Computed values

* a-Si3N4 with 4.3 NH2/nm² and 4.3 NH/nm², surface N atom (bonded to H and Si, and to O of the adsorbate; 0.5 Å below the adsorbate-free surface's top heavy atom) beside reacted O2 (split into O (on N) and O (on Si)), surface coverage 0.86 nm⁻²: r²SCAN+rVV10 (remark: one small patch, and a learned potential made the glass; the surface is metastable, as it has a lower form; other products may be lower) nitrogen–hydrogen bond length 1.02 Å, nitrogen–silicon bond length 1.76 Å, surface–adsorbate N–O bond length 1.32 Å
* pristine Ru(0001), N atom (in NH2; bonded to 2 H, and to 2 Ru of the surface; one of 2 alike) of the adsorbed product of the step N2H4 → NH2* + NH2* (N2H4 dissociates at its N-N bond), surface coverage 0.99 nm⁻²: r²SCAN+rVV10 (remark: the product may have lower forms) nitrogen–hydrogen bond length 1.02 Å, N–Ru bond length to the surface 2.11 Å, perpendicular height above the outermost heavy atom of the adsorbate-free substrate 1.7 Å
* (110) surface of molybdenum with a 2×1 superstructure of oxygen in threefold hollows at half-monolayer coverage, N atom (bonded to 2 H and C, and to Mo of the surface) of intact adsorbed aniline, surface coverage 0.89 nm⁻²: r²SCAN+rVV10 nitrogen–hydrogen bond length 1.02 Å, nitrogen–carbon bond length 1.44 Å, N–Mo bond length to the surface 2.40 Å, perpendicular height above the outermost heavy atom of the adsorbate-free substrate 1.3 Å
* Si(100)-(2×1) slab with one NH2 at the same end of every dimer in a row and one H at the opposite end, surface N atom (bonded to 2 H and Si, and to Mo of the adsorbate; 0.1 Å below the adsorbate-free surface's top heavy atom; N-Si 1.77 Å, N-adsorbate Mo 2.59 Å) beside intact adsorbed MoO2Cl2, surface coverage 0.85 nm⁻²: r²SCAN+rVV10 (remark: at best metastable, as a reacted form is lower) nitrogen–hydrogen bond length 1.02 Å
* pristine Ir(111), N atom (in H3N2; bonded to 2 H and N, and to Ir of the surface) of the adsorbed product of the step N2H4 → NHNH2* + H* (N2H4 dissociates at a bond to H), surface coverage 0.98 nm⁻²: r²SCAN+rVV10 (remark: the product may have lower forms) nitrogen–hydrogen bond length 1.02 Å, d(N–N) 1.44 Å, N–Ir bond length to the surface 2.13 Å, perpendicular height above the outermost heavy atom of the adsorbate-free substrate 2.0 Å
* bare RuAl(110) surface, N atom (bonded to 2 H and N, and to Ru of the surface; one of 2 alike) of intact adsorbed N2H4, surface coverage 1.00 nm⁻²: r²SCAN+rVV10 nitrogen–hydrogen bond length 1.02 Å, d(N–N) 1.48 Å, N–Ru bond length to the surface 2.21 Å, perpendicular height above the outermost heavy atom of the adsorbate-free substrate 2.2 Å
* bare (-111) surface of monoclinic HfO2, N atom (in C4H12NSi; bonded to H, C and Si, and to Hf of the surface) of reacted SiH2(NHtBu)2 (split into C4H12NSi (on Hf and O) and C4H10N (on Hf)), surface coverage 0.76 nm⁻²: r²SCAN+rVV10 (remark: other products may be lower) nitrogen–hydrogen bond length 1.02 Å, nitrogen–carbon bond length 1.51 Å, nitrogen–silicon bond length 1.77 Å, N–Hf bond length to the surface 2.48 Å, perpendicular height above the outermost heavy atom of the adsorbate-free substrate 1.6 Å
* α-cristobalite SiO2(101) with 4.9 single silanols per nm², N atom (in a molecule with no bond to the surface; bonded to H, N and C; donating an H bond to O) of intact adsorbed benzotriazole, coverage 0.61 per nm²: r²SCAN+rVV10 nitrogen–hydrogen bond length 1.03 Å, d(N–N) 1.33 Å, nitrogen–carbon bond length 1.36 Å, r(H···O) as hydrogen-bond donor 1.76 Å, perpendicular height above the outermost heavy atom of the adsorbate-free substrate 1.4 Å
* amorphous Al2O3 with 7.2 F per nm², N atom (bonded to 2 H and N, and to Al of the surface) of intact adsorbed N2H4, coverage 0.90 per nm²: r²SCAN+rVV10 (remark: one small patch, and a learned potential made the glass; the surface is metastable, as it has a lower form) nitrogen–hydrogen bond length 1.02 Å, d(N–N) 1.45 Å, N–Al bond length to the surface 2.02 Å, perpendicular height above the outermost heavy atom of the adsorbate-free substrate 0.2 Å
* TiN(111), with a full layer of O in the places of the next N, and H on one O in three, N atom (in C7H18NSi, which has no bond to the surface; bonded to H, 2 C and Si; donating an H bond to O) of reacted trimethyl(pyrrolidino)silane (turned into C7H18NSi (with H from the slab, with no bond to the surface)), coverage 1.08 per nm²: r²SCAN+rVV10 (remark: an idealized termination; other products may be lower) nitrogen–hydrogen bond length 1.09 Å, shortest N–C bond 1.51 Å, distance from N to its farthest bonded C neighbor 1.52 Å, nitrogen–silicon bond length 1.83 Å, r(H···O) as hydrogen-bond donor 1.50 Å, perpendicular height above the outermost heavy atom of the adsorbate-free substrate 2.5 Å
* hydroxylated monoclinic ZrO2(-111), with 4.5 bridging OH per nm², N atom (in C12H33HfN4; bonded to H, 2 C and Hf; donating an H bond to O) of reacted Hf(NEtMe)4 (turned into C12H33HfN4 (with H from the slab, on O and Zr)), coverage 0.75 per nm²: r²SCAN+rVV10 (remark: other products may be lower) nitrogen–hydrogen bond length 1.04 Å, shortest N–C bond 1.47 Å, distance from N to its farthest bonded C neighbor 1.49 Å, nitrogen–hafnium bond length 2.47 Å, r(H···O) as hydrogen-bond donor 1.67 Å, perpendicular height above the outermost heavy atom of the adsorbate-free substrate 2.2 Å
* sinoite (Si2N2O), H–N complex (H_i–N_O), charge state 0, Cs symmetry: RPBE at r²SCAN's lattice N–H bond length at the defect 1.018 Å
* pristine Cu(111), N atom (bonded to H, N and C) of intact adsorbed benzotriazole, surface coverage 1.14 nm⁻²: r²SCAN+rVV10 nitrogen–hydrogen bond length 1.01 Å, d(N–N) 1.35 Å, nitrogen–carbon bond length 1.36 Å, perpendicular height above the outermost heavy atom of the adsorbate-free substrate 2.9 Å